Simulation summary

w-BN, (11-20) biaxial strain, ε = +0.8% by PBEsol → static dielectric constant 6.9; vs expt.: unstrained BN (phase not stated): static permittivity 4.1 (bulk material)
Y2O3 (P21/m) by SevenNet-l3i5+D3(BJ) (machine-learned potential) → formation energy -3.57 eV/atom; vs expt.: Y2O3 (Ia-3): formation enthalpy -1905.3 kJ/mol (298 K)
tetragonal TiPb$_{2}$SiO$_{6}$ (P4/mmm), pressure: 7.5 GPa by PBE → computed band gap 1.44 eV
cubic Li$_{8}$S$_{3}$O (Pm-3m), (001) biaxial strain, ε = +2.25% by GW (G0W0@PBEsol) → computed band gap 4.60 eV